Calculated properties

We ran r²SCAN on In2Te5 (space group I4/m, tetragonal) and found that its ρ_calc is 5.699 g/cc, its mean nearest-neighbour distance is 2.864 Å, its a is 8.254 Å, its cell length c is 7.422 Å and its average distance between Te and its 3 nearest neighbours is 2.933 Å.

When Rb2CsKAg4S4 (space group C2/m, monoclinic) (+2% biaxial strain in the (100) plane, other dimensions held) is calculated with r²SCAN, the calculated energy gap is 0.77 eV.

When Ti6InBi (space group Pm-3) is calculated with PET-OMAD-S (machine-learned potential), the longitudinal wave velocity of the polycrystalline aggregate is 4.493 km/s, the S-wave velocity of the polycrystalline material is 1.997 km/s and the Debye temperature (elastic) is 257.7 K.

We ran HSE on Ag2Au3Zn (space group P4/mmm) (on the lattice of Ag2Pd3Zn) (remark: without LO-TO splitting) and found that its highest phonon wavenumber at q = 0 (without LO–TO splitting) is 199 cm⁻¹.